Simulation summary

When the Rh-Ag-Ni-Al compound RhAgNiAl5 [P3m1, #156] (external pressure of 2 GPa) is calculated with SCAN, the electronic DOS in a window of about ±0.2 eV centered on the Fermi energy is 0.221 states/eV per atom.

We ran r2SCAN meta-GGA on the Ca-Ru-Co-Sn compound Ca2RuCoSn4 [Amm2, #38] (biaxially strained by +1.5% in the (001) plane) (remark: doubtful) and found that its electronic DOS in a window of about ±0.2 eV centered on the Fermi energy is 0.484 states/eV per atom.

We ran HISS on the Y-Ru-Cd compound YRu2Cd3 [P6/mmm, #191] (external pressure of 10 GPa) and found that its electronic DOS in a window of about ±0.2 eV centered on the Fermi energy is 0.668 states/eV per atom.

When Pd2Co3Pt2Ni [I-4m2] (on the lattice of Fe2Co3Pt2Ni) is calculated with r2SCAN meta-GGA, the electronic DOS in a window of about ±0.2 eV centered on the Fermi energy is 0.793 states/eV per atom, the spin polarization around the Fermi energy is -59.64 % and the largest on-site spin moment is 2.107 μ_B.

When V2CSb [P63/mmc, #194] is calculated with GGA-PBEsol, the electronic DOS in a window of about ±0.2 eV centered on the Fermi energy is 1.022 states/eV per atom, the G_Hill is 59.14 GPa, the Young's modulus (Voigt–Reuss–Hill average) is 158.4 GPa, the stiffness matrix element C11 is 249.8 GPa, the stiffness matrix element C12 is 135.7 GPa and the stiffness matrix element C13 is 112.5 GPa.

We ran GGA-PBEsol on Co3Rh3Pt2 [Pmm2] (on the lattice of Fe3Co3Pt2) and found that its electronic DOS in a window of about ±0.2 eV centered on the Fermi energy is 1.221 states/eV per atom, its spin polarization around the Fermi energy is -5.60 % and its largest on-site spin moment is 1.805 μ_B.

We ran r2SCAN meta-GGA on the Ca-Y-Co-Ga compound CaYCo2Ga [Imm2, #44] and found that its electronic DOS in a window of about ±0.2 eV centered on the Fermi energy is 0.758 states/eV per atom, its G_Hill is 35.22 GPa, its Young's modulus (Voigt–Reuss–Hill average) is 92.95 GPa, its Voigt-Reuss-Hill Poisson ratio ν_VRH is 0.319, its polycrystalline longitudinal sound velocity is 4.807 km s⁻¹ and its polycrystalline shear wave velocity is 2.476 km s⁻¹.

When the V-Ni compound V3Ni4 [I4/mmm, #139] is calculated with GGA-PBEsol, the electronic DOS in a window of about ±0.2 eV centered on the Fermi energy is 0.937 states/eV per atom.

When the Ni-Co compound Ni2Co3 [I4/mmm, #139] is calculated with GGA-PBEsol, the electronic DOS in a window of about ±0.2 eV centered on the Fermi energy is 1.061 states/eV per atom, the spin polarization around the Fermi energy is -71.36 % and the largest on-site spin moment is 1.657 μ_B.

When the Co-Ru compound Co4Ru5 [I4/mmm, #139] (uniaxially strained by +2% along [110]) is calculated with r2SCAN meta-GGA, the electronic DOS in a window of about ±0.2 eV centered on the Fermi energy is 1.192 states/eV per atom, the strain energy is 5.088 meV atom⁻¹ and the longitudinal stress in uniaxial tension (+) or compression (−) is 6.828 GPa.

When the Ir-Ag-Cu compound Ir4AgCu [Amm2, #38] is calculated with HSE06 hybrid DFT, the electronic DOS in a window of about ±0.2 eV centered on the Fermi energy is 0.667 states/eV per atom.

We ran HSE06 hybrid DFT on molybdenum platinum sulfide (Mo2PtS6) [P-3m1, #164] (using the Zr2PtS6 cell parameters) and found that its electronic DOS in a window of about ±0.2 eV centered on the Fermi energy is 0.215 states/eV per atom.